crystal; system; functional; remark; result
reaction IrF* → Ir* + F* on Ir(211) precovered with 7.3 CO per nm²; A = 1.09 nm²; RPBE//rev-vdW-DF2; "the layer rearranges into a higher form than its reference, and a lower one may exist; the layer has a lower arrangement that the search missed"; activation barrier from the adsorbed reactant 0.88 eV
reaction Al(C2H5)2(hfac)* → Al(C2H5)(hfac)* + C2H5* on Al-terminated θ-CuAl2(001); hfac: hexafluoroacetylacetonate; rev-vdW-DF2; "this method missed its lab check; the barrier may be too low, as DFT didn't follow the whole path"; "activation barrier from the adsorbed reactant 0.47 eV; energy of the transition state relative to the gas-phase reactant -2.08 eV"
the reaction cyclo[CH2CHCHCHCHCH]* → C6H6* + H* on Si-terminated C54-TiSi2(111); -; RPBE//rev-vdW-DF2; -; activation barrier from the adsorbed reactant 0.50 eV
the reaction BHN(CH3)2* → N(CH3)2* + BH* on Mo(111); -; r2SCAN+rVV10//rev-vdW-DF2; the same calculation in rev-vdW-DF2 missed its lab check; activation barrier from the adsorbed reactant 0.76 eV